{"compound": "ordered Ga0.5Al0.5Sb", "space_group": "P-4m2, No. 115", "system": "substitutional K on the Ga site (K_Ga), ordered phase of the alloy", "method": "HSE06", "closest potassium–antimony distance, charge state 0 [Å]": 3.07, "K displacement from the ideal lattice site, charge state 0 [Å]": 1.10, "closest potassium–antimony distance, charge state -1 [Å]": 3.11, "K displacement from the ideal lattice site, charge state -1 [Å]": 1.21, "closest potassium–antimony distance, charge state -2 [Å]": 3.10, "K displacement from the ideal lattice site, charge state -2 [Å]": 1.21}